{"compound": "Si(100)-(2×1) with every dimer capped by one NH2 and one H, the NH2 groups aligned on one side of the row", "system": "C atom (bonded to 3 H and In; one of 3 alike) of intact adsorbed InMe3, surface concentration Γ = 0.85 nm⁻²", "method": "r²SCAN ΔSCF on r²SCAN+rVV10 geometries", "remark": "its lab check passed, but had no case like this", "C 1s XPS peak position on a binding-energy scale zeroed at the adsorbate-free surface's vacuum level and calibrated with one measured line [eV]": 287.33}
{"compound": "α-cristobalite SiO2(101) with 4.9 Si-CH3 per nm²", "system": "surface C atom (bonded to 3 H, and to N of the adsorbate; 1.9 Å above the adsorbate-free surface's top heavy atom) beside reacted N2O (turned into CH3N2O (with CH3 from the slab, on Si)), coverage 0.61 per nm²", "method": "HSE06 ΔSCF on r²SCAN+rVV10 geometries", "remark": "its lab check passed, but had no case like this; other products may be lower", "C 1s XPS peak position on a binding-energy scale zeroed at the adsorbate-free surface's vacuum level and calibrated with one measured line [eV]": 291.28}
{"compound": "clean CoSi2(111) surface with Si–Co–Si trilayer termination", "system": "C atom (in C2H5; bonded to 3 H and C) of reacted ZnEt2 (split into C2H5Zn (on Co and Si) and C2H5 (on Si)), surface concentration Γ = 0.91 nm⁻²", "method": "RPBE ΔSCF on r²SCAN+rVV10 geometries", "remark": "its lab check passed, but had no case like this; other products may be lower", "C 1s binding energy (referenced to the Fermi level, calibrated to one measured line) [eV]": 283.92}
{"compound": "bare Cu(111)", "system": "C atom (bonded to 3 H and C) of intact adsorbed EtOH, coverage 1.14 per nm²", "method": "r²SCAN ΔSCF on r²SCAN+rVV10 geometries", "remark": "the hole is probably overscreened in this small cell", "C 1s binding energy (referenced to the Fermi level, calibrated to one measured line) [eV]": 285.12}
{"compound": "clean C54-TiSi2(001)", "system": "C atom (bonded to H, C and N) of intact adsorbed pyrrole, surface concentration Γ = 0.64 nm⁻²", "method": "RPBE ΔSCF on r²SCAN+rVV10 geometries", "remark": "its lab check passed, but had no case like this; the thin slab distorts; the surface is metastable, as it has a lower form", "C 1s binding energy (referenced to the Fermi level, calibrated to one measured line) [eV]": 285.14}
{"compound": "bare (100) face of TiN", "system": "C atom (bonded to 3 H and Si; one of 3 alike) of intact adsorbed SiMe3(NMe2), surface concentration Γ = 0.86 nm⁻²", "method": "r²SCAN ΔSCF on r²SCAN+rVV10 geometries", "remark": "its lab check passed, but had no case like this; the hole is probably overscreened in this small cell", "C 1s binding energy (referenced to the Fermi level, calibrated to one measured line) [eV]": 285.73}
{"compound": "O-covered Ir(111) (0.25 ML, fcc sites, 2×2)", "system": "C atom (bonded to H and 2 C; C-C 1.38 to 1.48 Å) of intact adsorbed MgCp2, surface concentration Γ = 0.98 nm⁻²", "method": "RPBE ΔSCF on r²SCAN+rVV10 geometries", "remark": "its lab check passed, but had no case like this; partly dissociated, with a bond stretched by over 18%", "C 1s binding energy (referenced to the Fermi level, calibrated to one measured line) [eV]": 283.73}
{"compound": "gaseous bis(1-dimethylamino-2-methyl-2-propoxo)germanium (Ge(dmamp)2)", "system": "C atom (bonded to 3 H and C; the higher in binding energy of 2 such; one of 2 alike), isolated-molecule calculation", "method": "PBEsol ΔSCF on r²SCAN+rVV10 geometries", "carbon 1s ionisation energy referred to the vacuum level and calibrated against one measured line [eV]": 289.94, "C 1s core-level shift with respect to C bound to 4 H atoms in gaseous CH4 [eV]": -0.90}